DFT results

The band of the bend of OH bonded to Si (the higher in wavenumber of 2 such; one mode per cell) at the reacting site after the step Hf-O-H* + SiCl4 → Hf-O-SiCl3* + HCl (earlier: HfCl4 binds at O-H and loses Cl as HCl, then H2O replaces the grafted group's Cl with OH, releasing HCl (three times)) on α-cristobalite SiO2(101) slab bearing 4.9 single silanols (≡Si-OH) per square nanometer of surface (1.6 nm² surface cell) was studied in DFT (PBEsol) (remark: not checked against measurements; a dipole slope is far from the other methods'; the product may have lower forms), where its infrared band strength per cell for out-of-plane polarisation equals 0.3 km/mol. The band of the wag of NH2 bonded to Hf and Si (the 3rd highest in wavenumber of 3 such; one mode per cell) at the reacting site before the step N-HfCl3* + NH3 → N-HfCl2(NH2)* + HCl (earlier: HfCl4 binds at N-H and loses Cl as HCl) on (0001) surface of β-Si3N4 bearing 6.0 NH2 and 6.0 NH per square nanometer (1.5 nm² surface cell) was studied in r2SCAN+rVV10 (remark: not checked against measurements; less sure, as it couples to atoms that were held), where its infrared band strength per cell for out-of-plane polarisation equals 13 km/mol. Within r2SCAN+rVV10, the band of the scissor of SiH2 bonded to C and Ge (one mode per cell) at the reacting site after the step SiH3CH3(g) → SiH2CH3* + H* (at the two atoms of one dimer (bare Ge and bare Ge)) on otherwise H-terminated Si(001)-2×1 (2.4 nm² surface cell) (remark: not checked against measurements; this method's intensities are noisy on Si and Ge, and weak ones by twofold or more; the product may have lower forms) is found to have an infrared band strength per cell for out-of-plane polarisation of 3.9 km/mol.